Pt<sub>3</sub>Au (space group Pm-3m, cubic) / DFT-r2SCAN / D(E) averaged from about 0.2 eV below to about 0.2 eV above E<sub>F</sub> 0.935 states/eV per atom / mean carrier speed at the Fermi energy 4.389 10⁵ m/s
TaW2 (space group Fmmm), +1.2% biaxial strain in the (001) plane / EAM (force field) / lowest zone-centre optic mode frequency (negative when imaginary) 87.82 cm-1
1T-hafnium disulfide (space group P-3m1, trigonal), +1.12% shear strain between [1-100] and [0001] / PBE+D3(BJ) / mean nearest-neighbour distance 2.535 Å / shortest bond length from S to its first coordination sphere 2.535 Å / largest S–ligand distance in the first coordination shell 2.537 Å
GaAl<sub>5</sub>P<sub>3</sub>As<sub>3</sub> (space group P3m1, trigonal), +1% biaxial strain in the (0001) plane / DFT-r2SCAN / a-axis length 3.981 Å / c lattice constant 19.22 Å / density 3.288 g/cc / mean nearest-neighbour distance 2.404 Å / shortest bond length from Al to its first coordination sphere 2.369 Å / largest Al–ligand distance in the first coordination shell 2.457 Å